r2SCAN on HSE06 geometries gives Ga on Si's site next to Mg on Si's site in alpha-quartz SiO2 (P3221) (charge 0, spin 1/2, about C1 symmetry, nucleus: Mg with 4 O at 1.83 to 2.27 Å, part of the defect, 2.13 Å from the atom with the most spin) (remark: the isotropic part lacks core polarization) a ²⁵Mg Fermi contact term a_iso of 1.98 MHz and an anisotropic ²⁵Mg hyperfine coupling constant b (A∥ = a + 2b) of -0.22 MHz.
r2SCAN on HSE06 geometries gives Ni on Mg's site in MgO (Fm-3m) (charge -1, spin 1/2, about D2h symmetry, nucleus: Mg with 6 O at 1.99 to 2.12 Å, 4.23 Å from the atom with the most spin, mean of 2 alike) (remark: the isotropic part lacks core polarization) a ²⁵Mg Fermi contact term a_iso of -0.54 MHz and an anisotropic ²⁵Mg hyperfine coupling constant b (A∥ = a + 2b) of -0.11 MHz.
HSE predicts that substitutional indium on the gallium site adjacent to substitutional magnesium on the gallium site (In_{Ga}–Mg_{Ga}) in beta-gallium sesquioxide (C2/m) (charge 0, spin 1/2, on the Ga site with 6 O at a mean 2.00 Å and the Ga site with 6 O at a mean 2.00 Å, about C1 symmetry, nucleus: Mg with 6 O at 1.97 to 2.16 Å, part of the defect, 2.13 Å from the atom with the most spin) (remark: the isotropic part lacks core polarization) has a ²⁵Mg Fermi contact term a_iso of 1.98 MHz and an anisotropic ²⁵Mg hyperfine coupling constant b (A∥ = a + 2b) of -0.28 MHz.
DD-PBE0 on HSE06 geometries predicts that substitutional lanthanum on the hafnium site adjacent to substitutional magnesium on the hafnium site (La_{Hf}–Mg_{Hf}) in HfZrO4 (hafnium zirconate) (Pc) (polar orthorhombic phase, Hf and Zr in alternate (001) planes, charge 0, spin 1/2, about C1 symmetry, nucleus: Mg with 6 O at 2.00 to 2.27 Å, part of the defect, 3.09 Å from the atom with the most spin) (remark: a lower, rearranged state exists; the isotropic part lacks core polarization) has a ²⁵Mg Fermi contact term a_iso of 0.28 MHz and an anisotropic ²⁵Mg hyperfine coupling constant b (A∥ = a + 2b) of -0.12 MHz.
HSE gives substitutional magnesium on the silicon site adjacent to the oxygen interstitial (Mg_{Si}–O_{i}) in 4H-carborundum (P63mc) (4H polytype, charge -1, spin 1/2, on the quasi-cubic site of Si, about Cs symmetry, nucleus: Mg with 1 O at 1.94 Å and 4 C at 2.05 to 2.34 Å, part of the defect, 2.34 Å from the atom with the most spin) (remark: the isotropic part lacks core polarization) a ²⁵Mg Fermi contact term a_iso of 2.72 MHz and an anisotropic ²⁵Mg hyperfine coupling constant b (A∥ = a + 2b) of -0.34 MHz.